Simulation summary

MgCd3Zn4O8 (Pm, No. 6), Hg_Cd defect (site 3 of 3), 1 out of 6 by r2SCAN+SOC (remark: doubtful: it includes the strain energy of another functional's geometry) => energy of substitution 1.90 eV
MgRh4ZnGa2 (P4/mmm, No. 123), Hg_Zn defect, 1 out of 4 by PBEsol => energy of substitution 1.62 eV
alpha-quartz germania, Pd_Ge defect, 1 out of 9 by WC (remark: doubtful: it includes the strain energy of another functional's geometry) => energy of substitution 6.26 eV
YRh2Zn3 (P6/mmm, No. 191), Li_Zn defect, 1 out of 18 by WC (remark: doubtful: it includes the strain energy of another functional's geometry) => energy of substitution 0.54 eV
YRhGa (Pnma, No. 62), In_Ga defect, 1 out of 8 by HSE06 => energy of substitution 0.48 eV
β1-Cu3Al (Fm-3m, No. 225), Si_Cu defect (next to 4 Al and 4 Cu), 1 out of 24 by MACE-MPA-0 (machine-learned potential) => energy of substitution 0.86 eV
ZrSnS2Te2 (P3m1), Fe substituting for Sn (next to 6 Te), 1 in 8 by MACE-MPA-0 (machine-learned potential) (remark: doubtful: it includes the strain energy of another functional's geometry) => energy of substitution -0.40 eV
RuSi4P4 (P1, No. 1), Al_Si defect (site 2 of 4), 1 out of 16 by HSE06 (remark: doubtful: it includes the strain energy of another functional's geometry) => energy of substitution 1.00 eV
digallium triselenide (I41md, No. 109), Sb_Se defect (3-fold site), 1 out of 24 by MACE-MPA-0+D3(BJ) (machine-learned potential) => energy of substitution 1.68 eV
Au3Cu (Pm-3m), Sc substituting for Au, 1 in 24 by r2SCAN => energy of substitution -1.96 eV
wolframite-type InVO4 (P2/c), Hf substituting for In, 1 in 4 by PBEsol => energy of substitution -5.29 eV
InSnI3 (Cmcm, No. 63), Se_I defect (site 2 of 2), 1 out of 18 by LDA (remark: doubtful: it includes the strain energy of another functional's geometry) => energy of substitution 1.22 eV
La3Co2In4 (P3, No. 143), Zn_In defect (next to 3 In and 6 La), 1 out of 12 by mBEEF (remark: doubtful: it includes the strain energy of another functional's geometry) => energy of substitution 0.25 eV
Sc3GaO6 (R-3), Hf substituting for Sc, 1 in 12 by r2SCAN+rVV10 => energy of substitution 2.16 eV
MgRh2Pt (P4/mmm, No. 123), Ca_Mg defect, 1 out of 8 by PBEsol => energy of substitution 0.60 eV
Sr2Rh3Sn (R-3m, No. 166), Na_Sr defect, 1 out of 8 by rev-vdW-DF2 (remark: doubtful: it includes the strain energy of another functional's geometry) => energy of substitution 1.13 eV
cadmium germanium nitride (I-42d, No. 122), Zn_Cd defect, 1 out of 10 by HSE06 (remark: doubtful: it includes the strain energy of another functional's geometry) => energy of substitution -0.73 eV
AgCuTl2Cl6 (I4/mmm), Ge substituting for Tl, 1 in 8 by rMS-RPBEl (remark: doubtful: it includes the strain energy of another functional's geometry) => energy of substitution 1.09 eV
PdAl (P213), Fe substituting for Al, 1 in 16 by r2SCAN => energy of substitution 1.98 eV
carbon (Fd-3m, No. 227), Be_C defect, 1 out of 54 by r2SCAN => energy of substitution 5.01 eV
wurtzite-stannite Cu2HgGeS4 (Pmn21), In substituting for Ge, 1 in 4 by TM (remark: doubtful: it includes the strain energy of another functional's geometry) => energy of substitution -0.01 eV
Hg4STe3 (R3m, No. 160), In_Hg defect (site 4 of 4), 1 out of 16 by r2SCAN => energy of substitution -0.66 eV
RaB2SnO6 (R-3, No. 148), Zr_Sn defect, 1 out of 7 by PBEsol => energy of substitution -5.40 eV
R-phase BFO, Sb_Fe defect, 1 out of 8 by PBEsol (remark: doubtful) => energy of substitution 1.01 eV